crystal & case & functional & remark & ΔE of the final state (reference: passivated site alone at q = 0 and free NH3) [eV] \\
\hline
•Si≡O_3 centre near the Si(001)/SiO2 interface (model 3) & 3.6 Å into the amorphous SiO2 from interface 2, total charge 0, reaction: Si-H + NH3 → Si-NH2 + H2 & r2SCAN+rVV10 & one path at one site in one model; the products have a lower arrangement; not checked against measurements & -0.53 \\